Simulation summary

Task: estimate the r2SCAN+D3(BJ) result for a two-dimensional (2D) nanosheet of Ta2W2S7Se in Cm (thickness 1 layer).
Answer: formation enthalpy -1.01 eV atom⁻¹

Task: estimate the LAK result for Mg2Cd5HgS8 in Fmm2 (remark: doubtful: it includes the strain energy of another functional's geometry).
Answer: formation enthalpy -1.01 eV atom⁻¹

Task: estimate the TM result for Rh5Co7 in P3m1 (remark: doubtful: it includes the strain energy of another functional's geometry).
Answer: formation enthalpy 0.07 eV atom⁻¹

Task: estimate the hybrid DFT (HSE06) result for Zr3IrGa5 in P-62m (remark: doubtful: it includes the strain energy of another functional's geometry).
Answer: formation enthalpy -0.79 eV atom⁻¹

Task: estimate the hybrid DFT (HSE06) result for Sc4Co5RhSn4 in Pm.
Answer: formation enthalpy -0.41 eV atom⁻¹

Task: estimate the PET-MAD-S 1.6 (machine-learned potential) result for Hf4RhPd in Cmmm.
Answer: formation enthalpy -0.58 eV atom⁻¹

Task: estimate the DFT-PBEsol result for Ag4Cd2Ge2SeSTe6 in Pm.
Answer: formation enthalpy -0.14 eV atom⁻¹

Task: estimate the r2SCAN+SOC result for MgIrP in Pnma (remark: doubtful: it includes the strain energy of another functional's geometry).
Answer: formation enthalpy -0.68 eV atom⁻¹

Q: What does DFT-PBEsol give for BaYAuTe3 in Cmcm?
A: The formation enthalpy is -1.25 eV atom⁻¹.

Task: estimate the rev-vdW-DF2 result for Ga2PbBr6 in R3.
Answer: formation enthalpy -1.03 eV atom⁻¹

Q: What does MACE-MPA-0 (machine-learned potential) give for Tl2PdHgCl6 in C2/m?
A: The formation enthalpy is -0.87 eV atom⁻¹.

Task: estimate the DFT (LDA) result for Mn2SeSO8 in Amm2 (remark: doubtful: it includes the strain energy of another functional's geometry).
Answer: formation enthalpy -1.35 eV atom⁻¹

Q: What does r2SCAN+rVV10 give for SnZnSSe in P3m1?
A: The formation enthalpy is -0.58 eV atom⁻¹.

Q: What does BEEF-vdW give for Sn6S2SeTe3 in C2/m (remark: doubtful: it includes the strain energy of another functional's geometry)?
A: The formation enthalpy is -0.35 eV atom⁻¹.

Q: What does r2SCAN+rVV10 give for Sr2TcO4 in I4/mmm (remark: doubtful: it includes the strain energy of another functional's geometry)?
A: The formation enthalpy is -2.62 eV atom⁻¹.

Q: What does DFT-PBEsol give for Ba2AgCu in P21/m?
A: The formation enthalpy is -0.09 eV atom⁻¹.

Q: What does DFT-PBEsol give for CaCu2O3 in Pmmn?
A: The formation enthalpy is -1.44 eV atom⁻¹.

Q: What does DFT (r2SCAN) give for Ti3CuAl2 in P2/m?
A: The formation enthalpy is -0.32 eV atom⁻¹.

Task: estimate the DFT (r2SCAN) result for Zr4Ti2Ge3 in Amm2.
Answer: formation enthalpy -0.64 eV atom⁻¹

Q: What does OFR2 give for Co5Ga6 in Immm (remark: doubtful: it includes the strain energy of another functional's geometry)?
A: The formation enthalpy is -0.29 eV atom⁻¹.

Task: estimate the DFT-PBEsol result for Cs2MgBr4 in I4/mmm.
Answer: formation enthalpy -1.83 eV atom⁻¹

Q: What does hybrid DFT (HSE06) give for LaY3Cu4S4Te4 in P1?
A: The formation enthalpy is -1.42 eV atom⁻¹.

Task: estimate the DFT (r2SCAN) result for V3C2 in Cmcm.
Answer: formation enthalpy -0.64 eV atom⁻¹

Task: estimate the DFT-PBEsol result for PtCo2NiGe4 in Pm.
Answer: formation enthalpy -0.37 eV atom⁻¹